HfY3N4 in #65 by G0W0@r2SCAN (remark: a lower bound) → τh at 2 eV (G₀W₀) 32.9 fs, G0W0 hole inelastic mean free path at 2 eV 12.9 nm
Pb4TlSe5 in #87, start: r²SCAN by G0W0@r2SCAN → τh at 2 eV (G₀W₀) 3.7 fs, G0W0 hole inelastic mean free path at 2 eV 2.3 nm, hot-electron inelastic mean free path at 5 eV calculated with G0W0 1.99 nm
ZrY3N4 in #65 by G0W0@r2SCAN (remark: a lower bound) → τh at 2 eV (G₀W₀) 32.9 fs, G0W0 hole inelastic mean free path at 2 eV 13.2 nm